compound & functional & remark & result \\
\hline
NbOs gate electrode on a-ZrO$_2$ & r²SCAN with HSE06 band edges & a learned potential made the glass; doubtful & barrier height Φ$_{Bp}$ 3.73 eV \\
tetragonal VNi$_3$(101) contact to orthorhombic PdSe$_2$(001) & r²SCAN+rVV10 with HSE06 band edges & this method failed a lab check: a barrier's change between two metals on one substrate & barrier height Φ$_{Bp}$ 0.37 eV \\
Al3Sr on amorphous HfO2 & r²SCAN with HSE06 band edges & a learned potential made the glass; doubtful & barrier height Φ$_{Bp}$ 4.657 eV \\
crystalline Hf$_3$TaN$_4$ gate electrode on a-HfSiO$_4$, interfacial oxygen 4.5 nm⁻² & r²SCAN with HSE06 band edges & a learned potential made the glass; doubtful & barrier height Φ$_{Bp}$ 4.418 eV \\
largely disordered AlZn gate electrode on a-HfO$_2$, interfacial oxygen 4.5 nm⁻² & r²SCAN with HSE06 band edges & a learned potential made the glass; doubtful & barrier height Φ$_{Bp}$ 4.265 eV \\
largely disordered CdPt gate electrode on a-Al$_2$O$_3$, interfacial oxygen 7 nm⁻² & r²SCAN with HSE06 band edges & a learned potential made the glass; doubtful & barrier height Φ$_{Bp}$ 2.578 eV \\
Cu$_3$Hf gate electrode on a-HfO$_2$ & r²SCAN with HSE06 band edges & a learned potential made the glass; doubtful & barrier height Φ$_{Bp}$ 4.12 eV \\
a-Ta$_{0.9}$Ti$_{0.1}$O$_{2.45}$ on GaN & r²SCAN with hybrid band edges & a learned potential made the glass & valence band offset (barrier for holes) 1.234 eV \\
amorphous Hf0.7Al0.3O1.85 on GaN & r²SCAN with hybrid band edges & a learned potential made the glass & valence band offset (barrier for holes) 0.964 eV \\
a-In$_{0.7}$Er$_{0.3}$O$_{1.5}$ on GaN & r²SCAN with hybrid band edges & a learned potential made the glass; 4f levels left out & valence band offset (barrier for holes) 1.359 eV \\
Mn3In on amorphous SiO2 & r²SCAN with HSE06 band edges & a learned potential made the glass; doubtful & barrier height Φ$_{Bp}$ 4.95 eV \\
LaTa gate electrode on a-Al$_2$O$_3$ & r²SCAN with HSE06 band edges & a learned potential made the glass; doubtful & barrier height Φ$_{Bp}$ 4.983 eV \\